We ran PET-OMAD-S (machine-learned potential) on TaZrN2 (P-62m) and found that its elastic tensor component C44 is 136.2 GPa, its Poisson's ratio νH in the Hill approximation is 0.250, its polycrystalline longitudinal sound velocity is 6.670 km/s, its S-wave velocity of the polycrystalline material is 3.850 km/s and its θD^el is 567.3 K.
We ran SevenNet-0 (machine-learned potential) on BaZnGa2Si (I-4m2) and found that its elastic tensor component C44 is 9.15 GPa, its Poisson's ratio νH in the Hill approximation is 0.406, its polycrystalline longitudinal sound velocity is 3.276 km/s, its S-wave velocity of the polycrystalline material is 1.306 km/s and its θD^el is 156.3 K.
We ran BLYP on Ba2MgTe2Cl2 (I4/mmm) and found that its elastic tensor component C44 is -3.76 GPa.
When AlInSe2 (Cm) is calculated with DFT (PBEsol) (remark: doubtful: it relaxed to a cell whose proportions differ from the given one's by over 8%), the elastic tensor component C44 is 27.71 GPa, the Poisson's ratio νH in the Hill approximation is 0.260, the polycrystalline longitudinal sound velocity is 4.053 km/s, the S-wave velocity of the polycrystalline material is 2.308 km/s and the θD^el is 270.4 K.